Calculated properties

clean Cu(100), surface Cu atom (bonded to 8 Cu, and to Cl and W of the adsorbate; 0.1 Å above the adsorbate-free surface's top heavy atom; one of 2 alike) beside the adsorbed product of the step WCl5 → WCl4* + Cl*, at a coverage of 0.99/nm² by r2SCAN on r2SCAN+rVV10 geometries (remark: may be in another magnetic state; the product may have lower forms) => ground-state QTAIM charge of Cu 0.17 e, Cu Bader charge (core-hole state, incl. hole charge) 0.67 e